DFT results

We ran DFT-r2SCAN on a Si-on-C antisite defect (Si_C) in 4H-SiC (ground-state configuration in each charge state) (remark: not checked against measurements) and found that its lowest principal value of the elastic dipole (positive if it expands the crystal) (charge 0) is 22.2 eV, its middle principal value of the elastic dipole (positive if it expands the crystal) (charge 0) is 22.2 eV and its highest principal value of the elastic dipole (positive if it expands the crystal) (charge 0) is 22.5 eV.

When WOCl4 in I4 is calculated with r2SCAN+rVV10//rev-vdW-DF2 (remark: not checked against measurements; has imaginary modes), the harmonic enthalpy of formation at 298 K (from solid W and O2 gas at 1 bar and Cl2 gas at 1 bar) is -1.420 eV/atom.

When an O atom (bonded to 1 In, 1 Ga and 1 Zn; 2.96 Å from the defect) at interstitial H (charge -1; as H on metal; nearest metals Zn at 1.7 Å, In at 1.9 Å, Ga at 3.1 Å, Ga at 3.4 Å and Zn at 3.4 Å) in amorphous InGaZnO4 with a low mass density of 5.53 g cm⁻³ is calculated with LAK on r2SCAN geometries (remark: such values missed their lab check; a learned potential made the glass; usually not the lowest form at this charge), the quadrupole coupling C_Q of ¹⁷O is 5.02 MHz.

We ran optB88-vdW//rev-vdW-DF2 on a layer of adsorbed cyclopentadienyl (Cp) on the Al-terminated (110) surface of Al3Ta (1.86 nm² surface supercell) (remark: not checked against measurements) and found that its mean formation energy per adsorbate (0.5 per nm², against CH4(g) and H2(g)) is 4.84 eV, its mean formation energy per adsorbate (1.1 per nm², against CH4(g) and H2(g)) is 4.86 eV, its mean formation energy per adsorbate (1.6 per nm², against CH4(g) and H2(g)) is 4.87 eV, its mean formation energy per adsorbate (2.2 per nm², against CH4(g) and H2(g)) is 4.89 eV, its mean formation energy per adsorbate (2.7 per nm², against CH4(g) and H2(g)) is 5.03 eV and its mean formation energy per adsorbate (3.2 per nm², against CH4(g) and H2(g)) is 5.13 eV.

When wurtzite-type AlN with boron substituted on 8.33% and gadolinium on 8.33% of the cation sites (cell and ions relaxed to zero stress, one Al40B4Gd4N48 SQS cell, single ferroelectric domain) is calculated with DFT-HSE06 (remark: not checked against measurements), the piezoelectric constant e33 is 1.73 C/m², the piezoelectric constant e31 is -0.47 C/m², the piezoelectric constant e15 is -0.34 C/m² and the piezoelectric constant e31,f of a clamped film is -1.11 C/m².

When a 4-layer stack of InSe in AbbA BaaB AccA CaaC stacking (sites lettered from the bottom, anions in capitals) is calculated with DFT (LDA) (remark: not checked against measurements), the spacing between the facing atomic planes of layers 1 and 2 (from the bottom) is 2.948 Å, the spacing between the facing atomic planes of layers 2 and 3 (from the bottom) is 2.863 Å and the spacing between the facing atomic planes of layers 3 and 4 (from the bottom) is 2.947 Å.

When the reaction CH3NH2* → CH3* + NH2* on Ru(10-11) is calculated with optB88-vdW//rev-vdW-DF2 (remark: the same calculation in rev-vdW-DF2 missed its lab check), the activation barrier from the adsorbed reactant is 1.67 eV and the energy of the transition state relative to the gas-phase reactant is 0.23 eV.

We ran r2SCAN+rVV10 on a slab model of the orthorhombic Pca21 HfO2 (101) surface (free-standing, 8 cation layers) (polar axis along c, under -3% biaxial strain, clean surfaces labeled by the as-cut polarization) (remark: not checked against measurements) and found that its in-plane stress along the cell's 4.86 Å edge (of the equally strained bulk crystal, positive if tensile) is -14.29 GPa, its in-plane stress perpendicular to the cell's 4.86 Å edge (of the equally strained bulk crystal, positive if tensile) is -13.89 GPa and its in-plane shear stress magnitude along the cell's 4.86 Å edge (of the equally strained bulk crystal) is 0.06 GPa.

When a Hf atom (bonded to 4 O, and to 2 O of the surface) of intact adsorbed Hf(OMe)4 on α-cristobalite SiO2(101) surface with 4.9 single silanol groups per nm² (adsorption density 0.61 nm⁻²) is calculated with r2SCAN+rVV10, the shortest bond length Hf-O is 1.91 Å, the longest bond length Hf-O is 2.06 Å, the shortest bond length Hf-O (to the surface) is 2.37 Å, the longest bond length Hf-O (to the surface) is 2.46 Å and the height above the adsorbate-free surface's top heavy atom is 1.6 Å.

We ran r2SCAN+rVV10 on (001)-oriented polar orthorhombic Hf0.5Zr0.5O2 (space group Pca2_1) between short-circuited (110)-oriented molybdenum electrodes (8 cation planes thick, ordered alloy, bcc Mo strained to fit the film, abrupt single-domain model, polarization counted from cubic fluorite, with Ti in place of all the outermost cations at its top interface) (remark: not checked against measurements) and found that its difference between the polarities in the two interfaces' mean electron barrier (polarized up minus down) is 0.50 eV, its energy difference between the polarities (polarized up minus down) is -0.63 J/m² and its voltage on the top electrode that makes both polarities equally stable (to first order) is 0.53 V.

We ran HSE06 ΔSCF on r2SCAN+rVV10 geometries on a C atom (in C5H7O2; bonded to H and 2 C) of reacted acetylacetone (enol) (split into C5H7O2 (on Zr) and H (on O)) on hydroxylated monoclinic ZrO2(-111), with 4.5 bridging OH per nm² (coverage 0.75 per nm²) (remark: its lab check passed, but had no case like this; other products may be lower) and found that its core-level C 1s binding energy (from the vacuum level of the adsorbate-free surface, calibrated to one measured line) is 289.03 eV.

When a hydroxyl's O at an O vacancy holding two H (charge +2) in amorphous In-Zn oxide (In:Zn = 1:3) is calculated with DFT-r2SCAN (remark: such values missed their lab check; a learned potential made the glass), the size of the quadrupole coupling C_Q of ¹⁷O (mean over 4 sites) is 5.19 MHz, the size of the quadrupole coupling C_Q of ¹⁷O (lowest of 4 sites) is 4.10 MHz, the size of the quadrupole coupling C_Q of ¹⁷O (highest of 4 sites) is 5.79 MHz and the scatter (1σ) of the size of the quadrupole coupling C_Q of ¹⁷O (over 4 sites) is 0.75 MHz.

We ran G0W0 from r2SCAN + r2SCAN+rVV10 relaxation energies on Ge substituting for S (Ge_S) in rhombohedral MoS2 (substitutional site 3a, coordination number 3 with Mo ligands, mean bond length at the site 2.40 Å) (remark: not converged with the cell's size; not checked against measurements) and found that its transition level above valence band (0/-1) is 0.24 eV and its transition level above valence band (-1/-2) is 0.98 eV.

We ran CCSD(T)//ωB97X-D3(BJ) on the polar dissociation of an isolated BH2(AsH3) molecule by electron impact to isomerized BH(AsH3)⁺ and H⁻ (remark: not checked against measurements; the neutral has a lower form) and found that its thermochemical threshold energy at 0 K is 9.87 eV.

When an O atom (bonded to 1 In and 2 Ga; 3.88 Å from the defect) at interstitial H (charge -1; as H on metal; nearest metals In at 1.8 Å, In at 2.1 Å, Ga at 2.9 Å, In at 3.0 Å and Ga at 3.4 Å) in amorphous mixed oxide of indium, gallium and zinc in the atomic proportions 2:3:1 is calculated with HSE06 on r2SCAN geometries (remark: such values missed their lab check; a learned potential made the glass; usually not the lowest form at this charge), the quadrupole coupling C_Q of ¹⁷O is 6.11 MHz.

When the loss of one H atom from adsorbed NH2NH to the Cu(111) surface, leaving NHNH* and H* is calculated with r2SCAN+rVV10//rev-vdW-DF2 (remark: not checked against measurements), the reaction energy (each species adsorbed separately) is 0.66 eV.

We ran DFT-HSE06 on H interstitial in an amorphous Ga-Zn mixed oxide (Ga:Zn = 5:1 by moles of metal) (mean for 3 sites with 2 gallium and 1 zinc next to the hydroxyl oxygen) (remark: a learned potential made the glass; not checked against measurements) and found that its lowest single-hop barrier (charge +1, the proton moves to another O) is 0.69 eV.

We ran HSE06 on r2SCAN+rVV10 geometries on a (001)-stacked superlattice of SrO and BaO, both in the sodium chloride structure (period: 3 + 1 cation planes, stress: zero, space group: P4/mmm) (remark: not checked against measurements) and found that its calculated band gap is 3.64 eV.

We ran rev-vdW-DF2 on the IrCl3(a) + SiH3(a) → IrCl2(a) + SiH3Cl(a) step at the silicon-terminated (011) plane of IrSi (indexed with b < a < c) (remark: this method puts whole depositions too far uphill; a bond is so stretched that an adsorbate may be little more than its pieces) and found that its reaction energy (each species adsorbed separately) is 0.68 eV.

When a free-standing Hf0.5Zr0.5O2 slab (parent phase: monoclinic P21/c, orientation: (111), cation layers: 8) (clean slab, Hf planes alternating with Zr planes, in-plane lattice optimized, areas referred to the as-cut slab) is calculated with one-shot HSE06 on r2SCAN+rVV10 orbitals and geometries (remark: this method missed its lab check; the k-mesh can miss a band edge), the ionisation energy (from the bulk band edge, face with the higher vacuum level) is 8.04 eV and the ionisation energy (from the bulk band edge, face with the lower vacuum level) is 8.01 eV.

We ran harmonic transition-state theory on RPBE//rev-vdW-DF2 on the decomposition of surface-bound SiF4 to surface-bound SiF3 and F on Ir(211) with 16.4 coadsorbed Si atoms per nm² (1.09 nm² surface supercell) (remark: the layer is metastable) and found that its log10 of the reaction probability per collision from the gas (300 °C) is -13.4.

We ran r2SCAN+rVV10 on the reaction Si-O + H2O → Si-OH + H-O of one molecule with one Si-O bond in La2Si2O7 (amorphous) (at one 1.61 Å bond picked for a low transition state, with the attacked Si bonded to 4 O, and the leaving O to 1 Si and 2 La at angles of 115° and 144° to the bond, at the transition state) (remark: a learned potential made the glass; other bonds change too; the highest of 2 saddles; the attacked bond doesn't fully break) and found that its imaginary wavenumber with the rest of the glass held still is 106 cm-1, its distance from the attacked Si to the leaving O is 1.71 Å, its distance from the attacked Si to the molecule's O is 2.33 Å, its distance from the molecule's O to the transferred H is 2.38 Å and its distance from the leaving O to the transferred H is 0.97 Å.

We ran DFT (LDA) on the perovskite modification of BaZrO3 ((110) film, 0% epitaxial strain, C2/m structure, pseudocubic cell with a ≤ b) (remark: the same calculation in r2SCAN+rVV10 missed its lab check; its symmetry isn't settled; r2SCAN+rVV10 missed a lab check of how strain shifts anatase's soft mode) and found that its soft-mode frequency along a is 111 cm-1, its soft-mode frequency along b is 123 cm-1, its soft-mode frequency along c is 109 cm-1, its soft-mode share of the ionic permittivity along a is 0.56, its soft-mode share of the ionic permittivity along b is 0.46 and its soft-mode share of the ionic permittivity along c is 0.58.

When gaseous IrCp(C2H4) (name: (cyclopentadienyl)(ethylene)iridium) is calculated with CCSD(T)//ωB97X-D3(BJ) (remark: not checked against measurements), the vertical ionization energy is 7.18 eV, the adiabatic ionization energy is 6.90 eV, the vertical electron affinity is 0.67 eV, the adiabatic electron affinity is 0.96 eV and the anion vertical detachment energy is 1.10 eV.

We ran rev-vdW-DF2 on the band of the rock of SiH2 bonded to Si (mixed with the wag of SiH2 bonded to Si; one mode per cell) at the reacting site after the step Si2H6(g) → Si2H5* + H* (at the two atoms of one dimer (bare Si and bare Si)) on clean Si0.75Ge0.25(001)-2×1 (2.4 nm² supercell) (remark: not checked against measurements; the product may have lower forms) and found that its infrared intensity (per cell, field normal to the surface) is 13 km/mol.

When polar orthorhombic (Pca21) HfO2 with Si on 12.5% of the cation sites, with the dopants filling adjacent cation planes in turn, normal to the polar phase's a axis (stress-free, Hf28Si4O64 cell, lowest unconstrained path found for polarization reversal in 32 formula units) is calculated with DFT-r2SCAN (remark: not checked against measurements; the saddle is unconfirmed), the switching barrier is 24.4 meV per formula unit.

When the reaction of MoBr4 vapor with 2 equiv of H2 gas yielding solid molybdenum and 4 equiv of HBr gas is calculated with RPBE//rev-vdW-DF2 (remark: this method missed its lab check, putting depositions too far uphill), the electronic reaction energy is 1.04 eV, the reaction free energy with each gas at 1 bar (200 °C) is 0.39 eV, the reaction free energy with each gas at 1 bar (300 °C) is 0.26 eV and the reaction free energy with each gas at 1 bar (400 °C) is 0.14 eV.

We ran r2SCAN-D4//ωB97X-D3(BJ) on the gas-phase dissociative electron attachment e⁻ + SO2Cl2 → SOCl2 + O⁻ (remark: not checked against measurements) and found that its thermochemical threshold energy at 0 K is 2.60 eV.

When H substituting for O (H_O) in rutile SnO2 (charge state +1) is calculated with DFT-r2SCAN, the distance from H to Sn (the 2 nearest Sn) is 2.14 Å, the distance from H to Sn (the 3rd nearest Sn) is 2.16 Å and the distance from H to O (the nearest O) is 2.56 Å.

We ran harmonic transition-state theory on rev-vdW-DF2 on the reaction SiH3F* → SiH3* + F* on Ru/Si-terminated CsCl-type RuSi(110) (remark: this method missed its lab check on barriers; it probably has a faster way to split) and found that its log10 of the forward rate constant in s⁻¹ (200 °C) is 2.0, its log10 of the forward rate constant in s⁻¹ (300 °C) is 3.8, its log10 of the forward rate constant in s⁻¹ (400 °C) is 5.1, its log10 of the backward rate constant in s⁻¹ (300 °C, per site at unit coverages) is 9.0 and its log10 of the reaction probability per collision from the gas (300 °C) is 0.0.

We ran HSE06//r2SCAN+rVV10 on the removal of one surface atom as AsCl3(g) on initially bare GaAs(110), after adsorbing 11.8 Cl per nm² (1.35 nm² cell) (remark: not checked against measurements; a rebuilt layer, which a real surface needn't reach; an upper bound) and found that its removal energy (at the easiest site found, with any ligands taken from the surface) is 1.11 eV.

When isolated Na adatom on an unsupported 1T-HfS2 monolayer is calculated with dielectric-dependent range-separated hybrid r2SCAN (remark: a shallow level, mostly set by the cell's size; depends on the cell's size; such values missed their lab check), the transition level above valence band (+1/0) is 2.39 eV, the transition level below conduction band (+1/0) is 0.67 eV and the transition level relative to the vacuum level (+1/0) is -5.11 eV.